{"formula": "amorphous InGaZnO4 (cooled at 3 K/ps)", "case": "Zn atom (bonded to 4 O; 3.06 Å from the defect) at an O vacancy holding one H (charge -1; as H on metal; the missing O was bonded to 1 Ga and 3 Zn; nearest metals Zn at 2.0 Å, Ga at 2.0 Å, In at 2.1 Å, Zn at 2.8 Å and Ga at 2.9 Å)", "xc": "LAK on r2SCAN geometries", "remark": "such values missed their lab check; a learned potential made the glass; metals trap two of the electrons, and in HSE06 such forms are almost never as stable as charge +1", "⁶⁷Zn quadrupolar coupling constant C_Q [MHz]": 17.3}